At the scalar-relativistic PBE0 level, an isolated neutral In–Pt atom pair (zero of energy at infinitely separated atoms, lowest electronic state obtained) (remark: not checked against measurements) shows a V(r = 0.4 Å) of 8372.0 eV, a V(r = 0.45 Å) of 5820.3 eV, a V(r = 0.5 Å) of 4178.5 eV, a V(r = 0.6 Å) of 2309.7 eV, a V(r = 0.7 Å) of 1327.0 eV and a V(r = 0.8 Å) of 781.7 eV.

At the DFT (r2SCAN) level, vanadium at the Zr position in Pb2ZrTiO6 (PZT 50/50) (space group R3m) shows a number of unpaired electrons in the +1 charge state of 0.0, a number of unpaired electrons in the 0 charge state of 1, a number of unpaired electrons in the -1 charge state of 2, a number of unpaired electrons in the -2 charge state of 3, a μ_V in the PAW sphere at defect charge state q = 0 of 0.96 Bohr magnetons and a μ_V in the PAW sphere at defect charge state q = -1 of 1.75 Bohr magnetons.

According to RPBE-D3//r2SCAN+rVV10, amorphous Al2O3 with 7.2 F per nm², with adsorbed MoF6 (undissociated, 0.90 molecules/nm²) (remark: not checked against measurements; one small patch, and a learned potential made the glass; the surface is metastable, as it has a lower form; at best metastable, as a reacted form is lower in r2SCAN+rVV10) has an adsorption energy E_ads (negative = exothermic) of -0.57 eV.

At the r2SCAN+rVV10 level, o-ZrO2 (Pca2₁, polar) ((001) film at +1% in-plane biaxial strain, single-domain switching via the tetragonal structure) shows a volume per cation site at the transition state of 34.49 Å³ and a theoretical band gap (at the transition state) of 4.7 eV.

At the RPBE//r2SCAN+rVV10 level, the reaction MoCl5 → MoCl4* + Cl* on pristine Ir(111) (1.02 nm² of surface per supercell) (remark: r2SCAN+rVV10 missed its lab check on barriers) shows an E_a from the adsorbed state of 0.17 eV and a ΔE_TS (vs. separated reactants) of -1.09 eV.

At the r2SCAN+rVV10//rev-vdW-DF2 level, the reaction cyclo[CCCHCHCH]* → CCHCHCHC* on Ru/Si-terminated CsCl-type RuSi(110) (remark: the same calculation in rev-vdW-DF2 missed its lab check) shows an activation barrier relative to the adsorbed reactant of 0.88 eV.

According to r2SCAN+rVV10//rev-vdW-DF2, the reaction Ti(N(CH3)2)2Cl* + AlH(CH3)2Cl* → TiH(N(CH3)2)2Cl* + Al(CH3)2Cl* on Al-terminated γ-TiAl(110) (remark: this method puts whole depositions too far uphill; a bond is so stretched that an adsorbate may be little more than its pieces; the slab's lower magnetic state isn't used) has a surface reaction energy ΔE, each adsorbate in its own cell of -0.33 eV.

According to ωB97M-V/SMD//B3LYP-D4, the reaction HF + SiH(GeH3)2(SiH3) → SiHF(GeH3)(SiH3) + GeH4 in aqueous solution (1 mol dm⁻³ in pure water, undissociated forms, no explicit solvent) (remark: checked against only a few measurements; the continuum hydrates HF too weakly) has a reaction free energy at 25 °C of -79.8 kJ/mol and an electronic reaction energy ΔE of -69.5 kJ/mol.

At the r2SCAN+rVV10//rev-vdW-DF2 level, the dissociation of adsorbed AlH2(CH3) into adsorbed AlH2 and CH3 on the Al-terminated Al3Ta(110) surface (remark: the same calculation in rev-vdW-DF2 missed its lab check) shows an activation barrier relative to the adsorbed reactant of 1.02 eV and a saddle-point energy with respect to the gaseous reactant of -1.44 eV.

According to r2SCAN+rVV10, layered hexagonal (held flat) GaN with Sc on 29.2% of the cation sites (stress-free, one quasi-random Ga34Sc14N48 cell) has a unit-cell edge length a of 3.433 Å and a cell parameter c of 4.552 Å.

At the r2SCAN with semicore states level, an O atom (bonded to 2 In and 1 Ga at 1.92 to 2.11 Å) in a-In-Ga-O (cation ratio In:Ga = 3:1) (melt-quench model no. 1, without defects) (remark: such values missed their lab check; a learned potential made the glass) shows an electric quadrupole coupling constant C_Q of the O-17 nucleus of 6.25 MHz.

At the RPBE level, O substituting for Si in an off-center position in RhSi (rhodium silicide) (space group P213) (remark: not checked against measurements) shows a formation energy relative to the most stable O site in the extreme Rh-rich limit, where a native defect has zero formation energy of 0.00 eV, a formation energy relative to the most stable O site in the extreme Si-rich limit, where a native defect has zero formation energy of 2.55 eV and a formation energy relative to the most stable O site, at the midpoint of the chemical potential range of 0.56 eV.

At the transition-state theory with Eckart tunneling on ωB97M-V//ωB97X-D3(BJ) level, the gas-phase abstraction Ru(cymene)(tmm) + OH → Ru(cyclo[C(CH(CH3)2)CHCHC(CH2)CHCH])(tmm) + H2O (cymene: p-cymene, tmm: trimethylenemethane) (remark: not checked against measurements; overstated, as the saddle lies below the reactants) shows a log₁₀ of the second-order rate constant (cm³ molecule⁻¹ s⁻¹) in the infinite-pressure limit at 100 °C of -9.6, a log₁₀ of the second-order rate constant (cm³ molecule⁻¹ s⁻¹) in the infinite-pressure limit at 200 °C of -10.3, a log₁₀ of the second-order rate constant (cm³ molecule⁻¹ s⁻¹) in the infinite-pressure limit at 300 °C of -10.8 and a log₁₀ of the second-order rate constant (cm³ molecule⁻¹ s⁻¹) in the infinite-pressure limit at 400 °C of -11.2.

According to DFT (r2SCAN), an O atom (bonded to 1 In, 1 Ga and 1 Zn; 2.77 Å from the defect) at an O vacancy holding two H (charge +2; as one H on metal and a hydroxyl; the missing O was bonded to 2 Ga and 2 Zn; nearest metals Ga at 1.8 Å, Ga at 1.9 Å, Zn at 2.6 Å, Zn at 3.4 Å and Zn at 3.6 Å) in a-InGaZnO4 at a low density of 5.24 g/cm³ (remark: such values missed their lab check; a learned potential made the glass; includes a lasting rearrangement of the glass) has an electric quadrupole coupling constant C_Q of the O-17 nucleus of 5.38 MHz and an EFG asymmetry parameter η of 0.84.

According to DFT (r2SCAN), a free-standing 0.44 nm diameter [100] nanowire of Mo (space group Im-3m) (3 atoms per repeat) (remark: partly reconstructed from the ideal cut; magnetic here, unlike the bulk, perhaps spuriously) has a maximum atomic magnetic moment of 0.12 Bohr magnetons, a lowest site magnetic moment (largest moment taken as positive) of -0.10 Bohr magnetons and a sum of local magnetic moments per 3-atom cell of 0.12 Bohr magnetons.

At the HSE06 on r2SCAN geometries level, a Zn atom (bonded to 4 O; 3.84 Å from the defect) at an O vacancy (charge 0; the missing O was bonded to 1 In, 1 Ga and 2 Zn; nearest metals Ga at 1.7 Å, In at 1.9 Å, Zn at 2.4 Å, Zn at 2.9 Å and Zn at 2.9 Å) in amorphous In-Ga-Zn-O (In:Ga:Zn = 3:1:2) (remark: such values missed their lab check; a learned potential made the glass; includes a lasting rearrangement of the glass) shows a ⁶⁷Zn quadrupole coupling constant (C_Q) of 22.9 MHz.

According to transition-state theory on RPBE//r2SCAN+rVV10, the etch step (*O)2SiF(OH) + H2O(g) → (*O)SiF(OH)2 + *OH (H2O breaking the Si-O back bond) on hydroxylated α-quartz SiO2(0001) surface with a geminal silanol density of 9.7 OH/nm² (periodic surface cell, 1.44 nm² in area) (remark: r2SCAN+rVV10 missed its lab check on barriers; a higher saddle may lie on the way) has a log10 of the rate in s⁻¹ at which a free site reacts over the barrier with the gas at 1 Torr, 25 °C of -25.4, a log10 of the rate in s⁻¹ at which a free site reacts over the barrier with the gas at 1 Torr, 250 °C of -13.7, a log10 of the rate in s⁻¹ at which a free site reacts over the barrier with the gas at 1 Torr, 600 °C of -7.4 and a log10 of the rate constant (s⁻¹) from the adsorbed state at 25 °C of -17.7.

According to a mean-field microkinetic model on r2SCAN+rVV10//rev-vdW-DF2 (worse than guessing on published processes), thermal ALD of Rh on Rh(111) from RhH(PF3)4, then HI, then H2 (doses: 10 Pa for 2 s then 100 Pa for 10 s then 100 Pa for 10 s, with 5 s purges) (remark: this model missed its lab check; the slab's lower magnetic state isn't used; no growth of Rh, with solid Rh2P favoured; that may be false, as this functional puts deposition too far uphill; the precursor alone deposits more if its residues can form a compound; not yet steady; a gap in growth may be false, as a full layer can jam in the model) has a net Rh growth per cycle at 300 °C of 0.040 atoms/nm².

At the DFT (r2SCAN) level, Ru at the B position in ZrB2 (zirconium diboride) (space group P6/mmm) (remark: not checked against measurements; may not be converged with the cell's size) shows a dissolution energy of Ru with elemental bulk Ru and B as reference states of 5.67 eV.

At the DD-RSH-CAM level, C at the N position in Al7BN8 (space group Cm) (ordered alloy, lattice site 2a, coordination shell B ×1, Al ×3 at avg. 1.83 Å) (remark: this method missed its lab check) shows an ε(2+/3+) − E_v of 1.30 eV, an E_c − ε(2+/3+) of 4.62 eV, an ε(+/2+) − E_v of 1.77 eV and an E_c − ε(+/2+) of 4.15 eV.

According to r2SCAN-D4//ωB97X-D3(BJ), gaseous Mo(PMe3)2⁺ (sextet, cation of: bis(trimethylphosphine)molybdenum) has a change in electronic energy from sextet to quartet of 0.72 eV.

At the ωB97M-V//ωB97X-D3(BJ) level, the gas-phase dissociative ionization e⁻ + W(tBu)F5 → W(tBu)F4⁺ + F + 2 e⁻ (remark: not checked against measurements) shows a thermochemical threshold at 0 K of 12.11 eV.

According to RPBE, an W adatom on W(211) (remark: the same calculation in r2SCAN+rVV10 missed its lab check on barriers) has a hopping diffusion barrier E_hop along the lowest-barrier direction of 0.807 eV, an adatom migration barrier for hopping in the second most favorable direction of 2.860 eV and an adatom–substrate atom exchange barrier of 1.772 eV.

According to r2SCAN+rVV10//rev-vdW-DF2, the reaction Ru(CH2CHCH2)2(cod)(g) + 3/2 (CH3)3CNH2(g) → Ru(s) + 37/6 CH3CHCH2(g) + 3/2 HCN(g) (cod: 1,5-cyclooctadiene) (remark: this method missed its lab check, putting depositions too far uphill) has a reaction energy (electronic) of 4.28 eV, a Gibbs free energy of reaction at 200 °C and 1 bar partial pressure of each gas of -1.18 eV, a Gibbs free energy of reaction at 300 °C and 1 bar partial pressure of each gas of -2.21 eV and a Gibbs free energy of reaction at 400 °C and 1 bar partial pressure of each gas of -3.23 eV.